Simulation summary

compound	space group	system	method	density of states within about 0.2 eV of the Fermi level [states/eV per atom]
In2PdSr2	-	(001) film, about 11 Å thick (on the ordered crystal's own axes), with Al for the outermost In	DFT (PBEsol)	0.733
Nb2IrCo3	P63/mmc	(10-10) surface, 4.1 Å film	DFT (r2SCAN)	1.363
orthorhombic hafnium monoboride	Cmcm	(001) surface, 11.2 Å film	HISS	0.376
hexagonal Cu3SrSi2	P63/mmc	(10-10) surface, 3.5 Å film	optPBE-vdW	0.248
tetragonal IrY2Si2	P4/mbm	(100) surface, 6.4 Å film	hybrid DFT (HSE06)	0.631
hexagonal Ni3GeSi	P-6m2	(11-20) surface, 5.7 Å film	DFT (r2SCAN)	0.543
orthorhombic Ti5Si	Cmmm	(100) surface, 7.8 Å film	vdW-DF-cx	1.310
cubic CuNiYLa	F-43m	(110) surface, 9.8 Å film	hybrid DFT (HSE06)	0.672